Computed values

* hydrogen interstitial near the heterointerface of an amorphous Al2O3 film on amorphous InGa3Zn2O8, host a-Al2O3, depth from interface 2: 2.4 Å, bonded neighbors: 1 O at q = +1, 2 Al at q = -1: DFT (r2SCAN) (remark: one site in one model; one charge is only metastable; the same calculation in HSE06 missed its lab check) (+1/0) charge transition level above the VBM of amorphous InGa3Zn2O8 4.71 eV, (+1/-1) charge transition level above the VBM of amorphous InGa3Zn2O8 3.13 eV